DFT results

compound & space group & functional & volume [Å3/atom] \\
\hline
tetragonal In4SbTe3 & I4/mmm & GGA-PBEsol & 28.7 \\